Simulation summary

rev-vdW-DF2 gives Zn3ScAlS6 (R3m) (remark: doubtful: it includes the strain energy of another functional's geometry) an energy of formation of -1.09 eV/atom.

BLYP gives Na2CdS2 (P3m1) (remark: doubtful: it includes the strain energy of another functional's geometry) an energy of formation of -1.10 eV/atom.

MACE-MPA-0 (machine-learned potential) predicts that Ti4Cd3Hg (I4/mmm) has an energy of formation of 0.02 eV/atom.

r²SCAN gives ScZn2Ge (P4/mmm) an energy of formation of -0.44 eV/atom.

HSE06 predicts that MoW2H3 (Cmcm) has an energy of formation of 0.14 eV/atom.

MACE-MPA-0 (machine-learned potential) gives RuLiO3 (Pmmm) an energy of formation of -1.28 eV/atom.

LDA gives Ag2SiSTe2 (Cmc2_1) an energy of formation of -0.08 eV/atom.

GGA-PBEsol gives Sc3NiGa2Al3 (P-62m) an energy of formation of -0.71 eV/atom.

AM05 predicts that Ba2SrPbS4 (P2/m) (remark: doubtful: it includes the strain energy of another functional's geometry) has an energy of formation of -1.67 eV/atom.

WC predicts that SrAsH (R3m) has an energy of formation of -0.73 eV/atom.

vdW-DF3-opt2 predicts that Sr2AuSb (P4/mmm) has an energy of formation of -0.92 eV/atom.

rSCAN predicts that double perovskite Ba2LuTaO6 has an energy of formation of -3.47 eV/atom.